{"formula": "Ba2CdSi2", "sg": "Immm", "xc": "r2SCAN+rVV10", "calculated density [g/cm3]": 5.10, "decomposition energy (negative if stable) [meV atom⁻¹]": 172, "energy of cohesion [eV per atom]": 3.41, "density of states at the Fermi energy [per eV per atom]": 0.48}
{"formula": "CaMg(PO4)F", "sg": "C2/c", "xc": "r²SCAN", "computed bandgap [eV]": 6.6}
{"formula": "uranyl molybdate", "sg": "R3", "xc": "r2SCAN+rVV10", "min. optical phonon freq. [1/cm]": -44, "ω_max(Γ) with LO–TO splitting [1/cm]": 910}
{"formula": "LiCuMg2N2", "sg": "R3m", "xc": "r²SCAN", "magnetic moment per atom [μB per atom]": 0.0}